Computed values

r²SCAN on HSE06 geometries run on 3C-silicon carbide in F-43m, interstitial C (C_i), 3C polytype, charge 0, spin 1, about D2d symmetry, nucleus: Si with 4 C at 1.85 to 1.89 Å, 4.37 Å from the atom with the most spin, mean of 8 alike (remark: the isotropic part lacks core polarization) finished: Si-29 contact hyperfine constant = -8.55 MHz, silicon-29 dipolar hyperfine coupling constant (A∥ − A_iso)/2 = -0.81 MHz
r²SCAN on HSE06 geometries run on beta-silicon nitride, P-P pair (PSi–PSi), charge -1, spin 1/2, about C1 symmetry, nucleus: Si with 4 N at 1.73 to 1.75 Å, 2.88 Å from the atom with the most spin (remark: this charge is never the stable one; the isotropic part lacks core polarization) finished: Si-29 contact hyperfine constant = -33.2 MHz, silicon-29 dipolar hyperfine coupling constant (A∥ − A_iso)/2 = -2.33 MHz
PBEsol on HSE06 geometries run on Si (silicon), substitutional S atom (SSi), charge +1, spin 1/2, about C3v symmetry, nucleus: Si with 4 Si at 2.35 to 2.37 Å, 2.35 Å from the atom with the most spin, mean of 9 alike (remark: the isotropic part lacks core polarization) finished: Si-29 contact hyperfine constant = 3.85 MHz, silicon-29 dipolar hyperfine coupling constant (A∥ − A_iso)/2 = 0.09 MHz
hybrid DFT (HSE06) run on alpha-quartz silica, C replacing Si (CSi), charge +1, spin 1/2, about C1 symmetry, nucleus: Si with 4 O at 1.61 to 1.62 Å, 4.18 Å from the atom with the most spin (remark: the isotropic part lacks core polarization) finished: Si-29 contact hyperfine constant = 1.11 MHz, silicon-29 dipolar hyperfine coupling constant (A∥ − A_iso)/2 = -0.17 MHz